When Fe₅Co₂Ni (space group I4/mmm, tetragonal) is calculated with GGA-PBEsol, the electronic density of states near the Fermi level (within about 0.4 eV) is 0.911 states/eV per atom, the near-EF spin polarization is -53.37 % and the largest single-site spin moment (m_max) is 2.652 μB.